Simulation summary

| crystal | space group | system | theory | net magnetization [μB/atom] |
|---|---|---|---|---|
| NbCo5 | F-43m | at 6 GPa | r²SCAN | 1.24 |
| TaWV2S8 | Pmm2 | +0.8% biaxial strain in the (010) plane | TM | 0.17 |